Within HSE06 with r²SCAN's spin-orbit shift, MoTeS/WSeTe bilayer (remark: unreliable, as it has next to no gap) is found to have a theoretical band gap of WSeTe of 1.493 eV and a theoretical band gap of MoTeS of 1.490 eV.
Within HSE06 with r²SCAN's spin-orbit shift, antimonene/PtTe$_{2}$ bilayer is found to have a theoretical band gap of PtTe$_{2}$ of 0.646 eV and a theoretical band gap of antimonene of 1.466 eV.
WSeS/WS$_{2}$ bilayer was studied in HSE06 with r²SCAN's spin-orbit shift, where its theoretical band gap of WS$_{2}$ equals 2.044 eV and its theoretical band gap of WSeS equals 1.904 eV.
MoSe$_{2}$/PtSe$_{2}$ bilayer was studied in HSE06 with r²SCAN's spin-orbit shift, where its theoretical band gap of PtSe$_{2}$ equals 1.741 eV and its theoretical band gap of MoSe$_{2}$ equals 1.795 eV.
WSTe/GeSe bilayer was studied in HSE06 with r²SCAN's spin-orbit shift, where its theoretical band gap of GeSe equals 1.819 eV and its theoretical band gap of WSTe equals 1.649 eV.
Within HSE06 with r²SCAN's spin-orbit shift, PtSSe on PtTeS is found to have a theoretical band gap of PtTeS of 1.230 eV and a theoretical band gap of PtSSe of 2.111 eV.
Within HSE06 with r²SCAN's spin-orbit shift, Mo0.75W0.25S2 on ZrS2 is found to have a theoretical band gap of ZrS$_{2}$ of 1.981 eV and a theoretical band gap of Mo$_{0.75}$W$_{0.25}$S$_{2}$ of 2.064 eV.
WS$_{2}$/PdSe$_{2}$ bilayer was studied in HSE06 with r²SCAN's spin-orbit shift, where its theoretical band gap of PdSe$_{2}$ equals 2.252 eV and its theoretical band gap of WS$_{2}$ equals 2.044 eV.
MoSi$_{2}$N$_{4}$/WSTe bilayer was studied in HSE06 with r²SCAN's spin-orbit shift, where its theoretical band gap of WSTe equals 1.649 eV and its theoretical band gap of MoSi$_{2}$N$_{4}$ equals 2.396 eV.
Within HSE06 with r²SCAN's spin-orbit shift, WSi$_{2}$N$_{4}$/WSeS bilayer is found to have a theoretical band gap of WSeS of 1.904 eV and a theoretical band gap of WSi$_{2}$N$_{4}$ of 2.730 eV.
HfSe$_{3}$/ZrS$_{2}$ bilayer was studied in HSE06 with r²SCAN's spin-orbit shift, where its theoretical band gap of ZrS$_{2}$ equals 1.981 eV and its theoretical band gap of HfSe$_{3}$ equals 1.053 eV.
Within HSE06 with r²SCAN's spin-orbit shift, Mo$_{0.75}$W$_{0.25}$S$_{2}$/ZrSSe bilayer is found to have a theoretical band gap of ZrSSe of 1.376 eV and a theoretical band gap of Mo$_{0.75}$W$_{0.25}$S$_{2}$ of 2.064 eV.
ZrSe$_{3}$/InSe bilayer was studied in HSE06 with r²SCAN's spin-orbit shift, where its theoretical band gap of InSe equals 2.388 eV and its theoretical band gap of ZrSe$_{3}$ equals 1.222 eV.
MgPSe$_{3}$/BiOI bilayer was studied in HSE06 with r²SCAN's spin-orbit shift, where its theoretical band gap of BiOI equals 2.015 eV and its theoretical band gap of MgPSe$_{3}$ equals 3.039 eV.
Within HSE06 with r²SCAN's spin-orbit shift, ZrNCl/SbI$_{3}$ bilayer is found to have a theoretical band gap of SbI$_{3}$ of 2.416 eV and a theoretical band gap of ZrNCl of 2.881 eV.
Within HSE06 with r²SCAN's spin-orbit shift, Mo0.5W0.5S2 on GeSe is found to have a theoretical band gap of GeSe of 1.819 eV and a theoretical band gap of Mo$_{0.5}$W$_{0.5}$S$_{2}$ of 2.051 eV.